Calculations on NaAgHgO2 in I4mm (external pressure of 7.5 GPa) with GGA-PBEsol (remark: doubtful) yield a shortest distance from Hg to its first shell of neighbours of 1.992 Å and a longest distance from Hg to its first shell of neighbours of 2.044 Å.

With GGA-PBEsol, we obtain for CdHgZn3Te5 in Cm a shortest distance from Hg to its first shell of neighbours of 2.802 Å and a longest distance from Hg to its first shell of neighbours of 2.810 Å.

With GGA-PBE, we obtain for CsK3Hg4Sb4 in P2/m a shortest distance from Hg to its first shell of neighbours of 2.819 Å and a longest distance from Hg to its first shell of neighbours of 2.853 Å.